According to GAM, a neutral Ga vacancy in IrPdCuGa (F-43m) (32-atom cell) has an electronic DOS in a window of about ±0.4 eV centered on the Fermi energy of 0.675 states/eV per atom.
According to r2SCAN+D3(BJ)-ATM, a P substitutional on As in InBaAs (Pnma) (12.5% P) has an electronic DOS in a window of about ±0.4 eV centered on the Fermi energy of 0.166 states/eV per atom.
At the DFT-r2SCAN level, a neutral Li interstitial in FrCu3S2 (P-3m1) (36-atom cell) (remark: doubtful) shows a total magnetization of the cell of 0.399 μB and a maximum spin magnetic moment on a single atom of 0.006 μB.
At the DFT-r2SCAN level, NbCo4Au (F-43m) shows a unit-cell parameter a of 6.759 Å.
At the DFT-r2SCAN level, a neutral P monovacancy (next to 2 Al and 2 In) in Al3GaIn2P6 (C2) (36-atom cell) (remark: doubtful: the moment doesn't fit the electron count, so bands are partly filled on this k-mesh) shows a total magnetization of the cell of 0.833 μB and a maximum spin magnetic moment on a single atom of 0.095 μB.
At the DFT-r2SCAN level, a Pd substitutional on Cu (site 2 of 2) in GaCu3La2 (Fmmm) (16.7% Pd) shows a unit-cell parameter a of 7.959 Å, a lattice parameter b of 8.693 Å, a unit-cell parameter c of 15.11 Å, an average of the 3 shortest interatomic distances from the doping site of 2.583 Å and a change in average atomic volume of 0.710 %.
According to DFT-r2SCAN, the (110) surface of MgScHfFe (P4mm) (10.8 Å film) has a specific surface energy of 1.43 J/m^2.
At the DFT-PBEsol level, a neutral Ni vacancy (site 3 of 3) in Y4Ni3Bi8 (P-4m2) (30-atom cell) shows an electronic DOS in a window of about ±0.4 eV centered on the Fermi energy of 0.580 states/eV per atom.
At the DFT-r2SCAN level, a neutral Ru monovacancy in RuSr2LiO6 (Fm-3m) (40-atom cell) shows an average outward breathing displacement of the defect's nearest neighbours of 0.082 Å and a maximum change in position of a host atom of 0.250 Å.
At the DFT-PBEsol level, Cd2Cu4Ge2SeSTe6 (Cm) shows a formation energy referenced to the Cm phases of Cu2CdGeSeTe3 and Cu2CdGeSTe3 of 0.867 meV/atom.
According to DFT-HSE06, a MnAgSe2(10-10) slab (P-3m1) (6.5 Å film) (remark: doubtful: it includes the strain energy of another functional's geometry) has a specific surface energy of 0.27 J/m^2.
According to DFT-r2SCAN, Al (I4/mmm) has a unit-cell parameter a of 2.797 Å and a unit-cell parameter c of 4.055 Å.